First-principles data

When Ca4DyO(BO3)3 in Cm is calculated with r2SCAN (remark: signs depend on the cell's orientation), the piezoelectric stress constant (e11) is 0.25 C/m², the piezoelectric stress constant (e12) is 0.48 C/m², the piezoelectric stress constant (e13) is -0.19 C/m², the piezoelectric stress constant (e15) is 0.24 C/m², the piezoelectric stress constant (e24) is 0.26 C/m² and the piezoelectric stress constant (e26) is 0.62 C/m².
When FeV3(PO4)6 in R3 is calculated with r²SCAN+U and HSE06 (remark: signs depend on the cell's orientation), the piezoelectric stress constant (e11) is -0.12 C/m², the piezoelectric stress constant (e14) is 0.27 C/m², the piezoelectric stress constant (e15) is 0.28 C/m², the piezoelectric stress constant (e22) is 0.23 C/m², the piezoelectric stress constant (e31) is 0.29 C/m² and the piezoelectric stress constant (e33) is 0.02 C/m².
When GaPSe3S in P1 is calculated with r²SCAN+rVV10 and r²SCAN (remark: signs depend on the cell's orientation), the piezoelectric stress constant (e11) is -0.06 C/m², the piezoelectric stress constant (e12) is -0.05 C/m², the piezoelectric stress constant (e13) is -0.03 C/m², the piezoelectric stress constant (e14) is -0.05 C/m², the piezoelectric stress constant (e15) is 0.07 C/m² and the piezoelectric stress constant (e16) is -0.02 C/m².
When NdAl3(BO3)4 in R32 is calculated with r2SCAN (remark: signs depend on the cell's orientation), the piezoelectric stress constant (e11) is -0.96 C/m² and the piezoelectric stress constant (e14) is 0.35 C/m².
We ran r²SCAN+U and HSE06 on VOF2 in P1 (remark: signs depend on the cell's orientation) and found that its piezoelectric stress constant (e21) is -0.13 C/m², its piezoelectric stress constant (e22) is 0.11 C/m², its piezoelectric stress constant (e23) is -0.01 C/m², its piezoelectric stress constant (e24) is -0.12 C/m², its piezoelectric stress constant (e25) is 0.29 C/m² and its piezoelectric stress constant (e26) is 0.23 C/m².
We ran r²SCAN+rVV10 and r²SCAN on the La-Cu-Bi compound La3Cu3Bi4 in I-43d (remark: signs depend on the cell's orientation) and found that its piezoelectric stress constant (e14) is -0.34 C/m².
We ran r²SCAN+rVV10 and r²SCAN on KTbGeS4 in P21 (remark: signs depend on the cell's orientation) and found that its piezoelectric stress constant (e14) is -0.01 C/m², its piezoelectric stress constant (e16) is -0.07 C/m², its piezoelectric stress constant (e21) is 0.13 C/m², its piezoelectric stress constant (e22) is 0.29 C/m², its piezoelectric stress constant (e23) is -0.12 C/m² and its piezoelectric stress constant (e25) is 0.00 C/m².
We ran r2SCAN on Cu2ZnSnSeS3 in P1 (remark: signs depend on the cell's orientation) and found that its piezoelectric stress constant (e11) is 0.00 C/m², its piezoelectric stress constant (e12) is -0.01 C/m², its piezoelectric stress constant (e13) is 0.01 C/m², its piezoelectric stress constant (e14) is 0.11 C/m², its piezoelectric stress constant (e15) is -0.04 C/m² and its piezoelectric stress constant (e16) is -0.03 C/m².
We ran r2SCAN on Cu2CdGeTe2S2 in C2 (remark: signs depend on the cell's orientation) and found that its piezoelectric stress constant (e34) is -0.06 C/m² and its piezoelectric stress constant (e36) is -0.05 C/m².
When SiP2Se6 in R3 is calculated with r²SCAN+rVV10 and r²SCAN (remark: signs depend on the cell's orientation), the piezoelectric stress constant (e11) is 0.02 C/m², the piezoelectric stress constant (e14) is -0.04 C/m², the piezoelectric stress constant (e15) is 0.03 C/m², the piezoelectric stress constant (e22) is -0.15 C/m², the piezoelectric stress constant (e31) is -0.02 C/m² and the piezoelectric stress constant (e33) is 0.02 C/m².
When MnV(P2O7)2 in P1 is calculated with r²SCAN+U and HSE06 (remark: signs depend on the cell's orientation), the piezoelectric stress constant (e11) is 0.07 C/m², the piezoelectric stress constant (e12) is 0.34 C/m², the piezoelectric stress constant (e13) is 0.10 C/m², the piezoelectric stress constant (e14) is -0.02 C/m², the piezoelectric stress constant (e15) is 0.16 C/m² and the piezoelectric stress constant (e16) is 0.18 C/m².
We ran r2SCAN on Pb2NbO2(SeO3)2Cl in P21 (remark: signs depend on the cell's orientation) and found that its piezoelectric stress constant (e34) is 0.04 C/m² and its piezoelectric stress constant (e36) is 0.07 C/m².
We ran r²SCAN+rVV10 and r²SCAN on ordered Mg0.5Hg0.5Se in Cm (remark: signs depend on the cell's orientation) and found that its piezoelectric stress constant (e31) is -0.12 C/m², its piezoelectric stress constant (e32) is 0.30 C/m², its piezoelectric stress constant (e33) is -0.17 C/m² and its piezoelectric stress constant (e35) is 0.18 C/m².
We ran r²SCAN+rVV10 and r²SCAN on CuSc5Te8 (copper scandium telluride) in F-43m (remark: signs depend on the cell's orientation) and found that its piezoelectric stress constant (e14) is 0.01 C/m².
When ordered CuAlTe0.5S1.5 in C2 is calculated with r2SCAN (remark: signs depend on the cell's orientation), the piezoelectric stress constant (e34) is -0.10 C/m² and the piezoelectric stress constant (e36) is -0.04 C/m².
We ran r²SCAN+rVV10 and r²SCAN on ordered Mg0.5Zn0.5Te in Cm (remark: signs depend on the cell's orientation) and found that its piezoelectric stress constant (e11) is -0.01 C/m², its piezoelectric stress constant (e12) is 0.05 C/m², its piezoelectric stress constant (e13) is 0.01 C/m², its piezoelectric stress constant (e15) is -0.09 C/m², its piezoelectric stress constant (e24) is 0.04 C/m² and its piezoelectric stress constant (e26) is 0.06 C/m².
We ran r²SCAN+rVV10 and r²SCAN on Ca2MgAs2 (calcium magnesium arsenide) in Cmc21 (remark: signs depend on the cell's orientation) and found that its piezoelectric stress constant (e15) is 0.04 C/m², its piezoelectric stress constant (e24) is -0.21 C/m², its piezoelectric stress constant (e31) is 0.17 C/m², its piezoelectric stress constant (e32) is -0.40 C/m² and its piezoelectric stress constant (e33) is 0.52 C/m².
When ordered Hf0.5Zr0.5Se0.5S2.5 in Pm is calculated with r²SCAN+rVV10 and r²SCAN (remark: signs depend on the cell's orientation), the piezoelectric stress constant (e31) is 0.03 C/m², the piezoelectric stress constant (e32) is 0.01 C/m², the piezoelectric stress constant (e33) is 0.07 C/m² and the piezoelectric stress constant (e35) is 0.00 C/m².
When MgNiFe4O8 (magnesium nickel iron oxide) in R3m is calculated with r²SCAN+U and HSE06 (remark: signs depend on the cell's orientation), the piezoelectric stress constant (e15) is -0.11 C/m², the piezoelectric stress constant (e22) is 0.24 C/m², the piezoelectric stress constant (e31) is -0.10 C/m² and the piezoelectric stress constant (e33) is 0.36 C/m².
When Ga4AlSb5 in R3m is calculated with r²SCAN+rVV10 and r²SCAN (remark: signs depend on the cell's orientation), the piezoelectric stress constant (e15) is 0.11 C/m², the piezoelectric stress constant (e22) is 0.16 C/m², the piezoelectric stress constant (e31) is 0.10 C/m² and the piezoelectric stress constant (e33) is -0.21 C/m².
When GeO2 in Pna21 is calculated with r2SCAN (remark: signs depend on the cell's orientation), the piezoelectric stress constant (e15) is -0.12 C/m², the piezoelectric stress constant (e24) is -0.20 C/m², the piezoelectric stress constant (e31) is 0.18 C/m², the piezoelectric stress constant (e32) is -0.18 C/m² and the piezoelectric stress constant (e33) is 0.41 C/m².
When Ca2CrVO7 (calcium chromium vanadium oxide) in Cm is calculated with r²SCAN+U and HSE06 (remark: signs depend on the cell's orientation), the piezoelectric stress constant (e11) is 0.41 C/m², the piezoelectric stress constant (e12) is -0.08 C/m², the piezoelectric stress constant (e13) is -0.05 C/m², the piezoelectric stress constant (e15) is -0.20 C/m², the piezoelectric stress constant (e24) is 0.30 C/m² and the piezoelectric stress constant (e26) is -0.06 C/m².
When SrCaZnP2 (strontium calcium zinc phosphide) in Cmc21 is calculated with r2SCAN (remark: signs depend on the cell's orientation), the piezoelectric stress constant (e15) is 0.12 C/m², the piezoelectric stress constant (e24) is -0.64 C/m², the piezoelectric stress constant (e31) is 0.07 C/m², the piezoelectric stress constant (e32) is -0.83 C/m² and the piezoelectric stress constant (e33) is 0.19 C/m².
When BiCd2O2(AsO4) in Cmc21 is calculated with r2SCAN (remark: signs depend on the cell's orientation), the piezoelectric stress constant (e15) is 0.00 C/m², the piezoelectric stress constant (e24) is 0.41 C/m², the piezoelectric stress constant (e31) is -0.34 C/m², the piezoelectric stress constant (e32) is -0.78 C/m² and the piezoelectric stress constant (e33) is 0.06 C/m².
We ran r²SCAN+rVV10 and r²SCAN on GeTeSe in P1 (remark: signs depend on the cell's orientation) and found that its piezoelectric stress constant (e31) is 0.03 C/m², its piezoelectric stress constant (e32) is -0.09 C/m², its piezoelectric stress constant (e33) is 0.03 C/m², its piezoelectric stress constant (e34) is -0.12 C/m², its piezoelectric stress constant (e35) is -0.06 C/m² and its piezoelectric stress constant (e36) is 0.01 C/m².
We ran r²SCAN+U and HSE06 on CuNi2TeO6 in P1 (remark: signs depend on the cell's orientation) and found that its piezoelectric stress constant (e11) is 0.21 C/m², its piezoelectric stress constant (e12) is -0.12 C/m², its piezoelectric stress constant (e13) is 0.09 C/m², its piezoelectric stress constant (e14) is 0.06 C/m², its piezoelectric stress constant (e15) is -0.15 C/m² and its piezoelectric stress constant (e16) is -0.08 C/m².
When Ag3SnF7 (silver tin fluoride) in Cm is calculated with r2SCAN (remark: signs depend on the cell's orientation), the piezoelectric stress constant (e11) is 0.16 C/m², the piezoelectric stress constant (e12) is 0.35 C/m², the piezoelectric stress constant (e13) is 0.00 C/m², the piezoelectric stress constant (e15) is -0.15 C/m², the piezoelectric stress constant (e24) is 0.39 C/m² and the piezoelectric stress constant (e26) is -0.04 C/m².
When BiTeO4 in C2 is calculated with r2SCAN (remark: signs depend on the cell's orientation), the piezoelectric stress constant (e34) is 0.49 C/m² and the piezoelectric stress constant (e36) is -0.53 C/m².
We ran r2SCAN on Pr4Si3S12 in R3c (remark: signs depend on the cell's orientation) and found that its piezoelectric stress constant (e15) is -0.63 C/m², its piezoelectric stress constant (e22) is -1.38 C/m², its piezoelectric stress constant (e31) is 0.14 C/m² and its piezoelectric stress constant (e33) is -0.29 C/m².
When InCr(BF4)F2 in P1 is calculated with r²SCAN+U and HSE06 (remark: signs depend on the cell's orientation), the piezoelectric stress constant (e11) is -0.18 C/m², the piezoelectric stress constant (e12) is 0.14 C/m², the piezoelectric stress constant (e13) is 0.25 C/m², the piezoelectric stress constant (e14) is 0.00 C/m², the piezoelectric stress constant (e15) is -0.14 C/m² and the piezoelectric stress constant (e16) is 0.02 C/m².
When BaCu2(TeO3)2Cl2 in P21 is calculated with r²SCAN and HSE06 (remark: signs depend on the cell's orientation), the piezoelectric stress constant (e34) is 0.00 C/m² and the piezoelectric stress constant (e36) is -0.10 C/m².
When cadmium thiogallate (CdGa2S4) is calculated with r2SCAN (remark: signs depend on the cell's orientation), the piezoelectric stress constant (e14) is 0.20 C/m², the piezoelectric stress constant (e15) is -0.08 C/m², the piezoelectric stress constant (e31) is -0.05 C/m² and the piezoelectric stress constant (e36) is 0.24 C/m².